Computed values

Tl2InN3O6 (space group C2, monoclinic)
functional: rSCAN
electron effective mass m*: 1.06 m0